Task: estimate the scalar-relativistic r2SCAN result for an isolated pair of neutral N and Na atoms (lowest electronic state found, classical scattering by the repulsive part of the potential, N striking Na at rest, by laboratory energy) (remark: not checked against measurements).
Answer: stopping cross section due to elastic nuclear collisions at 161 eV 121 eV Å², stopping cross section due to elastic nuclear collisions at 483 eV 188 eV Å², stopping cross section due to elastic nuclear collisions at 1609 eV 264 eV Å² and stopping cross section due to elastic nuclear collisions at 4828 eV 280 eV Å²

Q: What does scalar-relativistic r2SCAN give for a single gas-phase pair of neutral Mg and Cd atoms (lowest-lying state found, classical elastic scattering, repulsive part of the interaction, Cd initially at rest, vs. Mg lab kinetic energy) (remark: not checked against measurements)?
A: The stopping cross section due to elastic nuclear collisions at 122 eV is 131 eV Å², the stopping cross section due to elastic nuclear collisions at 365 eV is 236 eV Å², the stopping cross section due to elastic nuclear collisions at 1216 eV is 386 eV Å² and the stopping cross section due to elastic nuclear collisions at 3649 eV is 552 eV Å².